Computed values

Compound, Space group, System, Method, Formation energy [eV/atom]
As8 O32 Sn1 Sr3 Zr4, "C2, monoclinic", spin-paired calculation, r2SCANh, -2.3
Rh5PbSb3, Cmcm, -, DFT (r2SCAN), -0.3
wurtz-stannite Cu2MgSiSe4, -, -, r2SCAN+rVV10, -0.6
Ca5 Ir1, "Pnma, orthorhombic", -, DFT (r2SCAN), -0.2
Co3 Si1 Ta2, "P6_3/mmc, hexagonal", -, DFT (r2SCAN), -0.4
Ba3 Cr2 O8, "R-3m, rhombohedral", -, r2SCAN+rVV10, -2.8
ordered Mg1.5Hg0.5Rh, "P4/mmm, tetragonal", -, DFT (r2SCAN), -0.4
Cu3 Rh1, "I4/mmm, tetragonal", -, DFT (r2SCAN), 0.0
HfSe3, P21/m, -, r2SCAN+D4, -1.2
C8 Hf15 Hg1 N8, "P1, triclinic", -, DFT (r2SCAN), -1.3
ZnAlAsS, Pmn21, -, r2SCAN+rVV10, -0.8
As2 Cu1 O6, "C2/m, monoclinic", -, r2SCAN+U, -1.3
PdSbO4, P21/c, no spin, DFT (r2SCAN), -1.0
Mg1 O4 Ta2, "Pnnm, orthorhombic", -, DFT (r2SCAN), -2.7
Ir2 O6 Sb1, "C2/m, monoclinic", -, r2SCAN+rVV10, -1.0
Td-NbIrTe4, "Pmn2_1, orthorhombic", -, r2SCAN+rVV10, -0.5
Ta7Ru6B8, P6/m, -, r2SCAN+rVV10, -0.7
defect chalcopyrite ZnGa2Se4, I-4, -, hybrid DFT (HSE06), -0.8
Al7 Cu1 Sr2, "P-4m2, tetragonal", -, revTPSS, -0.2
Cu1 Sr2 Zn2, "C2/m, monoclinic", -, r2SCAN+rVV10, -0.1
mullite-type PbAlO(BO3), -, -, DFT (r2SCAN), -2.5
Ge16 Hf24 Zn1, "P4/m, tetragonal", spin-paired calculation, DFT (r2SCAN), -0.7
Hf7SiO16, P1, -, r2SCAN+rVV10, -3.7
half-Heusler LiMgSb, "F-43m, cubic", -, hybrid DFT (HSE06), -0.7